HSEsol predicts that a neutral Cu vacancy (VCu) in CuIn2 (I41/acd) (24-atom simulation cell) has a density of states within about 0.4 eV of the Fermi level of 0.285 states/eV per atom.
DFT (LDA) gives neutral interstitial B (B_{i}) in YZr3Al8 (R3m) (36-atom simulation cell) a density of states within about 0.4 eV of the Fermi level of 0.435 states/eV per atom.
DFT (r2SCAN) gives Mn2IrGa (P4/mmm) (remark: not the ground state; doubtful: it relaxed to a cell whose proportions differ from the given one's by over 8%) a density of states within about 0.4 eV of the Fermi level of 0.484 states/eV per atom, a spin polarisation near the Fermi level of -30.74 % and a largest spin moment on one atom of 3.890 μB.
DFT (r2SCAN) predicts that a neutral Cr antisite on the Si site (CrSi) in Cr5MnSi2 (P-4m2) (32-atom simulation cell) has a density of states within about 0.4 eV of the Fermi level of 0.785 states/eV per atom.
r2SCAN+SOC gives a neutral Sb vacancy (VSb) (4-fold site) in La2Pd4AgSb3 (P-4m2) (30-atom simulation cell) a density of states within about 0.4 eV of the Fermi level of 0.498 states/eV per atom.
DFT (PBEsol) gives TaWCr2 (Fm-3m) a density of states within about 0.4 eV of the Fermi level of 0.603 states/eV per atom.
TM gives Pd replacing Pt (PdPt) (site 1 of 4) in Mg2ZrPt9 (P4/mmm) (1 out of 18) a density of states within about 0.4 eV of the Fermi level of 0.689 states/eV per atom.
DFT (PBEsol) predicts that Sr3Au3Al2 (P21/m) has a density of states within about 0.4 eV of the Fermi level of 0.591 states/eV per atom.
AM05 predicts that Ta substituting for Mn in PtMn (P4/mmm) (1 in 16) (remark: doubtful: the run may have ended in a false, metastable or unconverged electronic or spin state) has a density of states within about 0.4 eV of the Fermi level of 0.596 states/eV per atom.
mBEEF predicts that Hf2Nb4C3 (C2/m) has a density of states within about 0.4 eV of the Fermi level of 0.428 states/eV per atom and an energy of mixing from Nb2C and Hf2C in the P-3m1 structure of -4.329 meV/atom.
DFT (PBEsol) predicts that AgRh5Se8 (I-4m2) has a density of states within about 0.4 eV of the Fermi level of 0.538 states/eV per atom.
DFT (PBEsol) gives Mg substituting for In (10-fold site) in AgIn3 (Pm-3m) (1 in 18) (remark: doubtful) a density of states within about 0.4 eV of the Fermi level of 0.411 states/eV per atom.
GAM predicts that W replacing Ta (W_{Ta}) (site 3 of 3) in Ta5V2C7 (R-3m) (20% W substitution) has a density of states within about 0.4 eV of the Fermi level of 0.438 states/eV per atom.
DFT (r2SCAN) predicts that Mn replacing Si (MnSi) in Ta2Si (I4/mcm) (1 out of 8) has a density of states within about 0.4 eV of the Fermi level of 0.568 states/eV per atom.
DFT (PBEsol) predicts that Mg4FePt5Pd4 (Cm) (middle dopant pair) has a density of states within about 0.4 eV of the Fermi level of 0.622 states/eV per atom, a spin polarisation near the Fermi level of -23.94 %, a net spin moment of the cell of 7.146 μB, a largest spin moment on one atom of 3.117 μB and an interaction energy of the pair (negative for attraction) of 0.946 eV.
r2SCAN+rVV10 predicts that a two-dimensional structure of W2SnTeS3Se2 (remark: doubtful) has a density of states within about 0.4 eV of the Fermi level of 0.246 states/eV per atom.
v2-sregTM predicts that As replacing Ge (AsGe) (site 1 of 3) in La2Ni3AlGe4 (C222) (1 out of 12) has a density of states within about 0.4 eV of the Fermi level of 0.428 states/eV per atom.
r2SCAN+D3(BJ)-ATM predicts that a neutral Cu vacancy (VCu) in Sr2CaCu2 (P4/mbm) (30-atom simulation cell) has a density of states within about 0.4 eV of the Fermi level of 0.655 states/eV per atom.
DFT (LDA) predicts that W replacing Mo (WMo) in MoCu2Al6 (P-3m1) (1 out of 4) has a density of states within about 0.4 eV of the Fermi level of 0.431 states/eV per atom.
vdW-DF-C09 predicts that a neutral H interstitial in SrPtAl6 (P4/mmm) (32-atom cell) has a density of states within about 0.4 eV of the Fermi level of 0.279 states/eV per atom.
DFT (PBEsol) gives Ni substituting for Pt in SrPt2GaAl (I-4m2) (1 in 10) a density of states within about 0.4 eV of the Fermi level of 0.478 states/eV per atom.
DFT (LDA) gives O replacing N (ON) in La6In2N (Fm-3m) (1 out of 4) a density of states within about 0.4 eV of the Fermi level of 0.992 states/eV per atom.
hybrid DFT (HSE06) gives Al replacing In (AlIn) in Au8Ag3In2 (Cmmm) (1 out of 4) a density of states within about 0.4 eV of the Fermi level of 0.281 states/eV per atom.
DFT (PBEsol) predicts that Ti6SnPb (Amm2) has a density of states within about 0.4 eV of the Fermi level of 1.183 states/eV per atom and an energy of mixing from Ti3Sn and Ti3Pb in the Cmcm structure of 1.718 meV/atom.